Calculated properties

With DFT-PBEsol, we obtain for Cu_3/H:Si(100)-(2×1), each dimer atom singly H-capped (lowest form found, unreacted with the surface) (remark: the same calculation in r2SCAN+rVV10 missed its lab check; rests on an intact structure that is metastable against reacting with the surface; the flat form isn't level) an energy per atom relative to the bulk metal of 1.26 eV and a binding energy per atom against free atoms (positive if bound) of 2.82 eV.